Calculated properties

PET-OMat-S (machine-learned potential) run on Ni₃Rh₄ in #8 finished: atomic volume = 12.8 Å³/atom
HSE06 run on ordered Hf₀.₂Ti₀.₈N in #139 finished: calculated electronic band gap = 0.00 eV
HSE06 run on BaAgN in C2/c, +1.2% uniaxial strain along [010] finished: calculated minimum direct band gap = 1.231 eV
PBEsol run on KHF₂ in #12, in the unit cell of TlHF₂ finished: average distance from each atom to its closest neighbor = 1.558 Å, mean K-site bond distance (CN = 6) = 2.776 Å
HSE06+D3(BJ) run on SnVS4 in P-3m1 finished: magnetization M = 0.17 μB/atom
LDA run on ordered Hf₀.₅Zr₀.₅Fe₂ in #216, uniaxial [001] strain of -2% finished: density of electronic states g(E) within roughly 0.2 eV on either side of the Fermi level = 1.361 states/eV per atom, spin polarization near the Fermi level = -23.08 %, maximum site-projected spin moment = 1.072 μ_B
PBEsol run on CrNb₂Ti₂N₅ in #166, R3̄m-ordered, unlike-pair fraction 43% finished: magnetization M = 0.20 μB/atom
HSE06 run on Pb₂Bi₂O₇ in #227 finished: calculated minimum direct band gap = 3.210 eV
r²SCAN+rVV10 run on MgPbPF in #129, in the unit cell of BaMgPF finished: calculated electronic band gap = 1.27 eV
LDA run on Mn₄N in #221, +1.6% strain along [111], no Poisson relaxation finished: density of electronic states g(E) within roughly 0.2 eV on either side of the Fermi level = 0.943 states/eV per atom, spin polarization near the Fermi level = 55.89 %, maximum site-projected spin moment = 2.698 μ_B, strain-induced change in total energy = 3.793 meV atom⁻¹, tension-positive uniaxial stress = 7.632 GPa [lab value: unstrained Mn4N (Pm-3m): ordered moment 3.8 μB (for Mn, 1a site)]
vdW-DF2 run on CrCu₂SiSe₄ in #31, (100) in-plane biaxial strain of +1.2% finished: density of electronic states g(E) within roughly 0.4 eV on either side of the Fermi level = 0.379 states/eV per atom, spin polarization near the Fermi level = 98.39 %, maximum site-projected spin moment = 3.585 μ_B
PET-OMat-S (machine-learned potential) run on Mn₃STe₂ in #44 (remark: not the ground state) finished: E_f = -0.20 eV/atom
r2SCAN run on VBaSbO₆ in #149, in the unit cell of BaTaSbO₆ finished: strong-absorption edge at α = 10 × 10⁴ cm⁻¹ = 2.709 eV, reflectance at 589 nm = 18.98 %, real refractive index (589 nm) = 2.543, absorption index k at 589 nm = 0.035, real refractive index (193 nm) = 1.589, absorption index k at 193 nm = 1.125
LDA run on HfNbGaC in Pm, on the lattice of TaNbGaC finished: density of electronic states g(E) within roughly 0.2 eV on either side of the Fermi level = 0.369 states/eV per atom
r2SCAN run on GaRuCaBaO₆ in #216 (remark: not the ground state) finished: atomic volume = 12.1 Å³/atom
HSE06 run on LiSc2NbO6 in P21/c finished: mean Sc-site bond distance (CN = 8) = 2.354 Å
r2SCAN run on Zr₂LaNaO₆ in #123 finished: atomic volume = 13.9 Å³/atom
PBEsol run on USb₂ in #129, uniaxial [100] strain of +1% finished: magnetization M = 0.00 μB/atom
GW (G0W0 from r²SCAN) run on Cs2ReCl6 in Fm-3m finished: strong-absorption edge at α = 10 × 10⁴ cm⁻¹ = 5.539 eV, reflectance at 589 nm = 7.657 %, real refractive index (589 nm) = 1.765, absorption index k at 589 nm = 0.000, real refractive index (193 nm) = 1.275, absorption index k at 193 nm = 0.480
HSE06 run on Pd₂Se in #194, in the unit cell of Pd₂Te finished: calculated electronic band gap = 0.00 eV [lab value: unstrained Pd2Se (phase not stated): band gap 0 eV (a metal, no gap)]
PBEsol run on B₄P₃As in #156 finished: a-axis lattice constant = 3.226 Å, lattice parameter c = 10.70 Å, ρ = 3.634 g/cm³, average distance from each atom to its closest neighbor = 1.973 Å, d_min(B–first shell) = 1.958 Å, longest B bond length in the first coordination shell = 2.084 Å
PBEsol run on NiCo₃ in #187, (0001) biaxial strain, ε_∥ = +1%, ε_⊥ = 0 finished: density of electronic states g(E) within roughly 0.2 eV on either side of the Fermi level = 0.981 states/eV per atom, Fermi-surface average of v_F = 3.005 10⁵ m/s, spin polarization near the Fermi level = -67.79 %, maximum site-projected spin moment = 1.703 μ_B
HSE06 run on Ga₂InSc₂N₅ in #1 (remark: doubtful: it includes the strain energy of another functional's geometry) finished: total energy with respect to the C2/m-ordered phase = 2.207 meV atom⁻¹
PBEsol run on CdSnAs2 in Ama2 finished: E_f = -0.05 eV/atom [lab value: CdSnAs2 (I-42d): formation enthalpy -60.7 kJ/mol]